Computed values

Calculations on a Ti atom (bonded to 5 N at 2.05 to 2.13 Å and 1 O at 2.12 Å; bonded to the added O; 2.2 Å into the electrode from the electrode's outer plane) at O on N's site (in the electrode's outer plane) in a stack of MIM structure with a monoclinic HfO2(010) dielectric and TiN(001) electrodes with r2SCAN ΔSCF (remark: atoms' shifts narrowly missed their lab check; one small model of the interface; the stack has a lower, rebuilt form) yield a core-level Ti 2p binding-energy shift (relative to the same atom without the defect) of 0.09 eV.